DFT results

- Mg2GeO4 in I4/mmm, No. 139, at 16 GPa: mTASK hole conductivity effective mass (directional harmonic mean) 1.167 m0
- KNa2VSe4 in I-42m: N12-SX calculated Eg^dir 1.953 eV
- ThCuPO in P4/nmm, No. 129, -2% biaxial strain in the (110) plane: MACE-MPA-0 (machine-learned potential) volume per atom 15.4 Å³/atom
- Zn4SSeTe2 in I-42m: DFT (PBEsol) volume per atom 24.1 Å³/atom
- C6H14N4O4S2 in P-1: r2SCAN+D3(BJ)-ATM ΔEf -0.44 eV atom⁻¹
- orthorhombic BaTiO3, +3% shear strain between [010] and [100]: HSE06 hybrid DFT calculated Eg^dir 4.312 eV, energy difference ΔE with respect to the unstrained lattice 4.567 meV atom⁻¹, shear stress σs 3.767 GPa [observed: unstrained BaTiO3 (tetragonal, P4mm): smallest direct gap = 3.05 eV (single crystal, 298 K, from k^2 extrapolation, optical absorption edge)]
- Ir5Al6 in Immm, No. 71: MACE-MPA-0 (machine-learned potential) shear modulus (VRH average) 111.4 GPa, Young's modulus (Voigt–Reuss–Hill average) 286.1 GPa, ν (Hill average) 0.284, speed of sound (longitudinal, polycrystalline) 5.619 km s⁻¹, polycrystalline transverse sound velocity 3.086 km s⁻¹, ΘD (elastic) 420.1 K
- TlPbGeO3F in P-6m2, No. 187: SevenNet-l3i5 (machine-learned potential) (remark: without LO-TO splitting) highest phonon wavenumber at q = 0 (without LO–TO splitting) 777 cm⁻¹